Within r²SCAN, Li4OI2 (I4/mmm) is found to have a formation energy of -1.68 eV atom⁻¹.
Within SCAN+rVV10, Sc₃OsRuAu (I4/mmm) is found to have a formation energy of -0.80 eV atom⁻¹.
Within PBEsol, LuCoIn₅ (P4/mmm) is found to have a formation energy of -0.24 eV atom⁻¹.
ScZn₂In (P4/mmm) was studied in optB86b-vdW, where its formation energy equals -0.31 eV atom⁻¹.
TaIrRhZn (I-4m2) was studied in OFR2, where its formation energy equals -0.60 eV atom⁻¹.
HfZr₃Ga₄ (Cm) was studied in SG4, where its formation energy equals -0.68 eV atom⁻¹.
Ti₅WSb₂ (P-4m2) was studied in HSE06, where its formation energy equals -0.33 eV atom⁻¹.
Within SOGGA, Hf₂ZrSnSe₆S₂ (C2) (remark: doubtful: it includes the strain energy of another functional's geometry) is found to have a formation energy of -1.07 eV atom⁻¹.
LaCoAs (I4₁md) was studied in PBEsol, where its formation energy equals -0.88 eV atom⁻¹.
LiZrRhGe (F-43m) was studied in r²SCAN, where its formation energy equals -0.83 eV atom⁻¹.
PtInSi (F-43m) was studied in SG4, where its formation energy equals -0.36 eV atom⁻¹.
Within RPA@r2SCAN, sodium carbodiimide (C2/m) is found to have a formation energy of -0.53 eV atom⁻¹.